Computed values

Compound; Case; Functional; Effective coordination number around Si; Mean interatomic distance from Si to its bonded neighbors [Å]; Effective coordination number around Zr; Mean interatomic distance from Zr to its bonded neighbors [Å]; Effective coordination number around Ti; Mean interatomic distance from Ti to its bonded neighbors [Å]
(Si, Ti) co-doped monoclinic ZrO2 (P21/c) with 3.12% Si and 3.12% Ti on the cation sites; no applied stress, one SQS realization with cell contents Zr30SiTiO64; r2SCAN+rVV10; 4.0; 1.668; 6.6; 2.136; 5.0; 1.966